DFT results

Within transition-state theory on rev-vdW-DF2//r2SCAN+rVV10, the etch step H2O2(g) → H2O (near the surface, with no covalent bond to it) + O (on the site's own Si and its neighbour Si), with the surface's Si-Si (the named bond) parted (the first reaction of H2O2 near the Si-Si dimer bond of (*O)(*Si)(*SiH)SiH; O inserted in one of its back bonds) on Si(100)-(2×1), with one H on each dimer atom (1.18 nm² cell) (remark: r2SCAN+rVV10 missed its lab check on barriers; another bond may react more easily) is found to have a log10 of the gas-surface reaction rate per open site in s⁻¹ at 1 Torr and 25 °C, gas phase as the initial state of 0.7, a log10 of the gas-surface reaction rate per open site in s⁻¹ at 1 Torr and 250 °C, gas phase as the initial state of 1.3, a log10 of the gas-surface reaction rate per open site in s⁻¹ at 1 Torr and 600 °C, gas phase as the initial state of 1.9, a log10 of the unimolecular rate constant in s⁻¹ at 25 °C, adsorbed state to transition state of 6.6, a log10 of the unimolecular rate constant in s⁻¹ at 250 °C, adsorbed state to transition state of 9.0 and a log10 of the unimolecular rate constant in s⁻¹ at 600 °C, adsorbed state to transition state of 10.3.
Within transition-state theory on r2SCAN+rVV10, the reaction Si2H6(g) → Si2H5* + H* (dissociative adsorption) at two bonded surface atoms (bare Ge and bare Ge) on otherwise H-covered Si(110) (1.25 nm² cell) (remark: this method missed its lab check on barriers) is found to have a common logarithm of the barrier-crossing frequency per free site, in s⁻¹, from the gas at 1 Torr and 400 °C of -0.1, a common logarithm of the barrier-crossing frequency per free site, in s⁻¹, from the gas at 1 Torr and 600 °C of 0.3, a common logarithm of the barrier-crossing frequency per free site, in s⁻¹, from the gas at 1 Torr and 800 °C of 0.7, a common logarithm of the barrier-crossing frequency per free site, in s⁻¹, from the gas at 1 Torr and 1000 °C of 1.0, a log10 of the rate coefficient in s⁻¹ for crossing the barrier out of the adsorbed state at 400 °C of 7.5 and a log10 of the rate coefficient in s⁻¹ for crossing the barrier out of the adsorbed state at 600 °C of 8.5.
Within transition-state theory on HSE06-D3(BJ)//r2SCAN+rVV10, the etch step (*O)Si(OH)3 + H2O(g) → *OH + Si(OH)4(g) (H2O breaking the last Si-O back bond, with a neighbouring group of the surface as the proton's relay; once the site has reacted with 1 H2O) on amorphous SiO2 surface bearing 4.1 OH per square nanometre (1.45 nm² cell, Si site starting with 1.61, 1.62, 1.63 and 1.64 Å bonds to O) (remark: r2SCAN+rVV10 missed its lab check on barriers; one patch of a glass that a learned potential made; one site of one small amorphous model; the products lie above the transition state; the surface is metastable, as it has a lower form) is found to have a log10 of the gas-surface reaction rate per open site in s⁻¹ at 1 Torr and 25 °C, gas phase as the initial state of -10.4, a log10 of the gas-surface reaction rate per open site in s⁻¹ at 1 Torr and 250 °C, gas phase as the initial state of -5.5, a log10 of the gas-surface reaction rate per open site in s⁻¹ at 1 Torr and 600 °C, gas phase as the initial state of -2.8, a log10 of the unimolecular rate constant in s⁻¹ at 25 °C, adsorbed state to transition state of -8.6, a log10 of the unimolecular rate constant in s⁻¹ at 250 °C, adsorbed state to transition state of 0.1 and a log10 of the unimolecular rate constant in s⁻¹ at 600 °C, adsorbed state to transition state of 4.6.
Within transition-state theory on HSE06-D3(BJ)//r2SCAN+rVV10, the reaction N-H* + AlMe3 → N-AlMe2* + CH4 (first ligand exchange) on β-Si3N4(0001) surface with 6.0 NH2/nm² and 6.0 NH/nm² (slab model with a 1.50 nm² lateral cell) (remark: r2SCAN+rVV10 missed its lab check on barriers) is found to have a common logarithm of the barrier-crossing frequency per free site, in s⁻¹, from the gas at 1 Torr and 300 °C of 2.2, a common logarithm of the barrier-crossing frequency per free site, in s⁻¹, from the gas at 1 Torr and 400 °C of 1.7, a log10 of the rate coefficient in s⁻¹ for crossing the barrier out of the adsorbed state at 100 °C of -2.6, a log10 of the rate coefficient in s⁻¹ for crossing the barrier out of the adsorbed state at 200 °C of 0.6, a log10 of the rate coefficient in s⁻¹ for crossing the barrier out of the adsorbed state at 300 °C of 2.7 and a log10 of the rate coefficient in s⁻¹ for crossing the barrier out of the adsorbed state at 400 °C of 4.2.